crystal & functional & remark & nearest-neighbour distance from adsorbate Co to surface Co [Å] & shortest H–Co bond length between adsorbate and surface [Å] & r$_{max}$(Co–P), adsorbate-internal bonds [Å] & r$_{max}$(F–P), adsorbate-internal bonds [Å] & d_Co–H of the adsorbed species [Å] \\
\hline
CoH(PF$_3$)$_2$* on Co(0001) & rev-vdW-DF2 & some starts fell apart, so it may be short-lived & 2.29 & 1.79 & 2.08 & 1.60 & 1.76 \\